Simulation summary

DFT-r2SCAN gives Ni at the Σ9 (221)[1-10] symmetric tilt grain boundary in bcc Mo (substituting for Mo 0.8 Å from the boundary plane, one solute atom per 0.89 nm²) (remark: this method missed its lab check) a ΔE_seg (bulk Mo substitutional reference, negative = exothermic segregation) of -1.40 eV.